DFT results

We ran a constant relaxation time in r²SCAN on tetragonal TlInSe2 (space group I4/mcm) (temperature: 300, doping: 20) and found that its constant-relaxation-time thermoelectric power for 10²⁰ electrons/cm³ at room temperature is -70 μV/K and its S (p-type, 10²⁰ cm⁻³, 300 K, constant τ) is 76 μV/K.
When Al1 O1 Sc3 (space group Pm-3m, no. 221) is calculated with anisotropic Eliashberg theory in r²SCAN, the anisotropic Eliashberg Tc (r2SCAN) is 0.8 K.
When Cl1 F2 H1 Pb1 (space group P21/m, no. 11) is calculated with r²SCAN+rVV10, the maximum Brillouin figure of merit n⁷p²/(ρv) is 150.3 10⁻⁹ m² s/kg, the pressure coefficient of the mean refractive index is 8.55 10⁻³ per GPa, the max. stress optical coefficient (SOC) is 9.1 per TPa and the maximum M2 (longitudinal acoustic mode) is 9.22 10⁻¹⁵ s³/kg.
When Zr11NbSbTe3 (space group P1) is calculated with DFT (r2SCAN), the magnetization M is 0.00 μB/atom.
We ran PBEsol with the coupling to phonons on Mg2Ir3Ge (space group Cmmm) and found that its γ is 2.87 mJ/(mol K²).
When Ga4 Ho1 Na1 (space group P-6m2, no. 187) is calculated with DFT (r2SCAN), the cell volume per atom is 19.4 Å³/atom.
We ran r²SCAN+rVV10 on Al3 Sb3 Se2 Zn2 (space group Imm2, no. 44) and found that its magnetization M is 0.00 μB/atom.
We ran Boltzmann equation in r²SCAN on β-lead tellurite (temperature: 300) and found that its r2SCAN BTE lattice thermal conductivity at room temperature, averaged over x, y and z is 0.69 W/mK.
We ran DFT-PBEsol on Zr3Si2 (space group P4/mbm) and found that its crystallographic density Dx is 6.02 g/cm3 and its N(EF) is 0.81 per eV per atom. Experiment gives it a density of 5.86 g/cm³ (D5_a tetragonal).
We ran Boltzmann equation in PET-MAD, on a structure that the potential relaxed and DFT didn't on K4HfO4 (space group P-1) (temperature: 300) and found that its relative coherence contribution to the lattice thermal conductivity at room temperature (BTE, machine-learned potential) is 26 %, its fraction of the scattering of heat-carrying phonons arising from four-phonon (4ph) processes at room temperature in a Boltzmann transport calculation with a machine learning interatomic potential (MLIP) is 11 % and its phonon mean free path at 50% cumulative lattice thermal conductivity at room temperature (BTE, machine-learning potential) is 12.7 nm.
When B1 Ca1 O4 Y1 (space group R32, no. 155) is calculated with DFT (r2SCAN), the cell volume per atom is 12.1 Å³/atom.
When As1 Ba1 F1 Mn1 (space group P4/nmm, no. 129) is calculated with DFT (r2SCAN), the heat of formation is -2.22 eV/atom.